1. Cr5B2P (I4/mcm): DFT-r2SCAN (remark: the magnetic order is undecided) largest site-resolved magnetic moment 1.29 μ_B, μ0M 0.59 T, magnitude of the spin polarisation of the Fermi-level density of states 13 %
2. FeCu4Ge2S7 (C2, #5): DFT-r2SCAN (remark: without scattering by spins) κph,a (300 K, r2SCAN BTE) 7.39 W/m-K, phonon thermal conductivity along b at 300 K from r²SCAN Boltzmann transport calculations 7.01 W/m-K, c-axis lattice thermal conductivity at 300 K from the Boltzmann transport equation with r2SCAN 7.15 W/m-K, isotropic average of the lattice thermal conductivity tensor at 300 K without isotopic disorder (phonon Boltzmann equation, r2SCAN meta-GGA) 7.20 W/m-K, maximum directional lattice thermal conductivity at 300 K from the Boltzmann transport equation with r2SCAN 7.54 W/m-K
3. SrSi4O9 (P321, #150): DFT-r2SCAN formation energy -3.06 eV/atom
4. ZnPt2Ba6 (C2/m, #12): DFT-r2SCAN (remark: the magnetic order is undecided) total magnetic moment per atom 0.06 μB/atom